amorphous HfO2 with 6.7 OH per nm², reaction O-H* + Hf(MeCp)2Me(OMe) → O-Hf(MeCp)2Me* + MeOH (Hf(MeCp)2Me(OMe) = methoxo(methyl)bis(methylcyclopentadienyl)hafnium) at a full inhibitor layer of butanethiol (bound by BuSH + OH* → C4H9S* + H2O; 3.3 per nm²), less one molecule per cell,, 1.19 nm² cell; ωB97M-V//r²SCAN+rVV10 (remark: not checked against measurements; one patch of a glass that a learned potential made); saddle-point energy relative to the isolated reactants: -0.64 eV; transition-state energy relative to the adsorbed state: 0.44 eV; increase in TS energy caused by the inhibitor, relative to the uninhibited surface, each at its best site: 0.10 eV; E(adsorbed products) − E(separated reactants): -0.84 eV; reaction energy including product desorption, relative to the separated reactants: -0.07 eV
V_O+H complex in a-InZnO with In:Zn = 1:1, 15 sites able to capture electrons sampled, EF − E_CBM = 0; hybrid DFT (HSE06) (remark: a learned potential made the glass; not checked against measurements); fraction of sites with thermodynamically stable charge state +1: 100 %
pristine Ru(0001), reaction RuO4 → RuO3* + O* at a full inhibitor layer of butylphosphonic acid (bound by BuPO3H2 → PC4H10O3* + ½ H2; 5.7 per nm²), less one molecule per cell,, lateral cell area 1.57 nm², under 10 Pa of gas; transition-state theory on r²SCAN+rVV10 (remark: not checked against measurements; from a constrained structure, not a true saddle; other bonds change too; the adsorbed precursor is ionized, so this holds only at about one per cell; the rate leaves out the wait in a deeper state, so may be far too fast; the reference layer relaxed to a lower form; the top may be a constrained point on the way into the layer; with estimated vibrations); log10 of the forward prefactor in s⁻¹ at 250 °C, with the adsorbed state as the initial state: 11.7; log10 k_fwd (k_fwd in s⁻¹, adsorbed reactant) at 250 °C: 11.9
isolated neutral Kr–Pb atom pair, putative electronic ground state; scalar-relativistic r²SCAN; HOMO level at 0.8 Å separation: -3.34 eV; HOMO level at 0.9 Å separation: -3.27 eV; HOMO level at 1 Å separation: -3.34 eV; HOMO level at 1.1 Å separation: -3.44 eV; HOMO level at 1.2 Å separation: -3.52 eV; HOMO level at 1.3 Å separation: -3.56 eV
CH3NHCH2CH(ads) → CH3NHCH2C(ads) + H(ads) on the Ni(111) surface; optB88-vdW//rev-vdW-DF2 (remark: not checked against measurements); energy change of the surface reaction, each species adsorbed on its own: -0.21 eV
the gas-phase ion-pair formation e⁻ + MoO(acac)2 → Mo(acac)2⁺ + O⁻ + e⁻, acac: acetylacetonato; ωB97M-V//ωB97X-D3(BJ) (remark: not checked against measurements); 0 K thermochemical limit for the reaction: 10.55 eV
gas-phase reaction SiCl(OH)3 → Si(OH)3 + Cl; r²SCAN-D4//PBE0-D3(BJ); enthalpy of bond dissociation at 298 K: 483.1 kJ/mol
Ag solute at the Σ5(210)[001] STGB in bcc Mo, X_Mo substitutional at the GB, distance to GB plane 1.5 Å, one X atom per 0.89 nm²; DFT (r2SCAN) (remark: this method missed its lab check); energy of the segregated solute minus that of the solute on a substitutional site in bulk Mo: -1.12 eV
amorphous InGaZnO_x (In/Ga/Zn molar ratio 10/1/1), O atom (neighbours In at 2.08 Å (which has 6 O), In at 2.18 Å (6 O), In at 2.26 Å (6 O), In at 2.63 Å (5 O); 2.6 Å from the defect) at an O vacancy (charge 0; the missing O was bonded to 2 In and 1 Zn; nearest metals In at 1.7 Å, In at 1.9 Å, Zn at 2.1 Å, In at 3.4 Å and In at 3.5 Å), spectral broadening 1 eV, measured ZnO peak used as the energy calibration standard; r²SCAN with half a core hole (remark: such values missed their lab check; a learned potential made the glass; it may ionize in a larger cell); O K-edge XANES onset energy at σ = 0.25 Mb: 530.97 eV; centroid energy of the O K-edge absorption spectrum between 528 and 548 eV: 538.16 eV; O K-edge XANES peak energy (peak 1 of 3): 533.4 eV; O K-edge absorption peak energy (2nd of 3 peaks): 538.8 eV; O K-edge photoabsorption peak location (no. 3 of 3): 547.2 eV
intermediate in the aqueous cleavage of the Si-C bond of Si(OH)3-CH2SiH3 (a cluster model of SiC or SiCO) by F⁻, 3 further explicit waters, etchant at 1 mol/L, associative path; at this point: adduct; B3LYP-D4/C-PCM; Si–C(leaving group) distance: 1.885 Å; new Si–F bond length: 1.790 Å; angle between the newly bound group and the leaving group at the reaction center: 90 deg
the gas-phase reaction cyclo[CH2CH2CH2CH2CH2CH2] → cyclo[CH2CH2CH2CH2CHCH] + H2; transition-state theory on ωB97M-V with Lindemann falloff (remark: this method missed its lab check on main-group rates); base-10 logarithm of the reaction rate constant in s⁻¹ at 300 °C in N2 at 100 Pa: -31.3
reaction Hf(NH3)CpCl2* → Hf(NH3)CpCl* + Cl* on Hf/N-terminated HfN(100); RPBE//rev-vdW-DF2 (remark: this method puts whole depositions too far uphill; the program warned about an electronic state); energy change of the surface reaction, each species adsorbed on its own: -0.31 eV
cubic iridium (Ir) in Fm-3m, Al diffusion via vacancies, replacing iridium, with an iridium-site vacancy as its partner; RPBE on r²SCAN geometries (remark: the same calculation in r2SCAN missed its lab check on differences between solutes); activation energy of diffusion with equilibrium vacancies: 3.76 eV; diffusion activation energy at constant vacancy concentration: 2.27 eV
reaction Rh(Me-amd)(CO)* → Rh(CO)* + Me-amd* on Al/Rh-terminated RhAl(110), Me-amd: N,N'-dimethylacetamidinate; rev-vdW-DF2; breaking Rh-N bond distance at the TS: 2.98 Å; rigid-slab imaginary frequency at the first-order saddle point, given as a positive number: 61 cm⁻¹; net charge on the adsorbate at the saddle point (Bader partitioning): -1.59 e; zero-point energy contribution to the forward activation barrier: -0.04 eV
thermal ALD of CoAl on Al/Co-terminated CoAl(110) from Co(iPr-dad)2, then AlH3(N(CH3)3), doses: 10 Pa for 2 s then 100 Pa for 10 s, with 5 s purges, iPr-dad: 1,4-diisopropyl-1,4-diazabutadiene; a mean-field microkinetic model on r²SCAN+rVV10//rev-vdW-DF2 (worse than guessing on published processes) (remark: this model missed its lab check; the model has no sink for the precursor's carbon, so any that stays limits growth; the slab's lower magnetic state isn't used; the cycles deposit an excess of the co-reactant's metal, off the film's composition, with solid AlN favoured; the co-reactant alone keeps depositing its own metal); net number of Al atoms deposited per unit area per cycle at 400 °C: 410000 atoms/nm²; net number of Co atoms deposited per unit area per cycle at 400 °C: 0.27 atoms/nm²
2H-WS2 in P63/mmc, Mo on W's site, 2H polytype, at the measured lattice, charge 0, atom: S with 1 Mo at 2.40 Å and 2 W at 2.40 Å, 2.4 Å from the defect; HSE06 ΔSCF on r²SCAN geometries (remark: such values missed their lab check, which had only other elements); S 2p BE shift vs. pristine crystal: -0.06 eV